First-principles data

Sr3CdIn6O12Te (R3m) by DFT (PBEsol) (remark: doubtful) → direction-averaged optical dielectric constant 3.854, directionally averaged long-wavelength refractive index 1.963
Sc2Al2GeO8 (C2/m) by r2SCAN meta-GGA → direction-averaged optical dielectric constant 3.673, directionally averaged long-wavelength refractive index 1.917
Na₂H₂ClF₃ (Pm) by r2SCAN+D3(BJ)-ATM → direction-averaged optical dielectric constant 1.938, directionally averaged long-wavelength refractive index 1.392
Tl₂SCl₆ (Fm3̄m) by AK13 → direction-averaged optical dielectric constant 4.021, directionally averaged long-wavelength refractive index 2.005, Δn (n_e − n_o) 0.000
NiSrSeO₆ (P312), at p = 6 GPa by DFT (PBEsol) (remark: doubtful) → direction-averaged optical dielectric constant 5.920, directionally averaged long-wavelength refractive index 2.433
Rb₄H₃I (Pm3̄m) by DFT (PBEsol) → direction-averaged optical dielectric constant 2.837, directionally averaged long-wavelength refractive index 1.684, Δn (n_e − n_o) 0.000
AgLaSrS₃ (C2/m) by r2SCAN+D3(BJ) → direction-averaged optical dielectric constant 5.941, directionally averaged long-wavelength refractive index 2.438
MgCd3SeTe3 (Amm2) by DFT (PBEsol) (remark: doubtful: two programs disagree under PBEsol) → direction-averaged optical dielectric constant 8.886, directionally averaged long-wavelength refractive index 2.981
KGeP (P3m1) by DFT (PBEsol) (remark: doubtful) → direction-averaged optical dielectric constant 9.690, directionally averaged long-wavelength refractive index 3.113
Sr2YAgTe4 (P2/m) by r2SCAN meta-GGA (remark: doubtful) → direction-averaged optical dielectric constant 7.192, directionally averaged long-wavelength refractive index 2.682
Zn₄MgS₄Te (P1) by DFT (PBEsol) → direction-averaged optical dielectric constant 6.268, directionally averaged long-wavelength refractive index 2.504
W₂MoN₆ (C222), at p = 1.5 GPa by DFT (PBEsol) (remark: doubtful) → direction-averaged optical dielectric constant 11.72, directionally averaged long-wavelength refractive index 3.424